Computed values

Calculations on the (010) Mo3Hf2Ge4 surface in P21/c (slab thickness = 10.2 Å) with HISS yield a calculated band gap of 0.00 eV.

With HSEsol, we obtain for the (101) GaAuSe2 surface in P42/m (slab thickness = 13.2 Å) a calculated band gap of 3.03 eV.

With rSCAN, we obtain for SrRbSb in P4/nmm a calculated band gap of 1.56 eV.

Calculations on LiPtSn in F-43m with r2SCAN-L yield a calculated band gap of 0.00 eV.

Calculations on NiAs-type TiS with AM05 yield a calculated band gap of 0.00 eV.

Calculations on CdLiBO3 in P-1 with GAM yield a calculated band gap of 2.75 eV.

Calculations on Pt2CoW in I4/mmm with HSE03 yield a calculated band gap of 0.00 eV.

With r2SCAN meta-GGA, we obtain for Nb7Ta2 in C2/m a calculated band gap of 0.00 eV.

With HSE06 hybrid DFT, we obtain for the (001) CmAs surface in Fm-3m (slab thickness = 14.5 Å) a calculated band gap of 0.00 eV.

With HSEsol, we obtain for the (10-10) Al3Pd2RhHf3 surface in P-62m (slab thickness = 18.6 Å) a calculated band gap of 0.00 eV.

Calculations on a (100)-oriented film of BiIn3Ba (around 7 angstroms thick, outermost indium swapped out for gallium) with PBEsol+D3(BJ) yield a calculated band gap of 0.00 eV.

Calculations on GaAgP2S6 in C2 with DFT-LDA yield a calculated band gap of 0.89 eV.

With HISS, we obtain for Ni4Pt in I4/m a calculated band gap of 0.00 eV.

Calculations on the (100) HgCd4SeTe4 surface in Imm2 (slab thickness = 9.1 Å) with mTASK yield a calculated band gap of 2.23 eV.

With HISS, we obtain for the (10-10) In2Sc3Mg surface in P-3m1 (slab thickness = 12.9 Å) a calculated band gap of 0.00 eV.

Calculations on the (100) Ca2RbCl5 surface in Immm (slab thickness = 8.4 Å) with HSE06 hybrid DFT yield a calculated band gap of 5.79 eV.

With HSE06 hybrid DFT, we obtain for a (110)-oriented film of Zr5NO2 (with a thickness of about 10 Å, orientation given in the ordered crystal's own axes) a calculated band gap of 0.00 eV.

Calculations on the (11-20) surface of SrPd2In in P63/mmc (9.2 Å film) with optB88-vdW yield a calculated band gap of 0.00 eV.

With HISS, we obtain for ZnP2 in Pna21 a calculated band gap of 2.48 eV. In experiments on ZnP2 (β), the band gap is 1.6 eV (single crystal, direct, forbidden transition, E perpendicular to c, optical absorption).

With HSE06 hybrid DFT, we obtain for the (110) In3P2Sb surface in Cmc21 (slab thickness = 4.2 Å) a calculated band gap of 2.54 eV.

Calculations on a two-dimensional structure of ReMoS3Se in P2/m (2-layer) with HSE06+D3(BJ) yield a calculated band gap of 0.00 eV.

Calculations on the (11-20) CoRu2Mo surface in P-6m2 (slab thickness = 4.0 Å) with PBEsol+DMFT yield a calculated band gap of 0.00 eV.

With DFT (PBEsol), we obtain for the (100) TaTi3 surface in Imm2 (slab thickness = 8.4 Å) a calculated band gap of 0.00 eV. In the lab, bulk TaTi3 (phase not stated) shows a band gap of 0 eV (a metal, no gap).

Calculations on the (110) NbRuO4 surface in I41md (slab thickness = 4.8 Å) with HSE06 hybrid DFT yield a calculated band gap of 2.05 eV.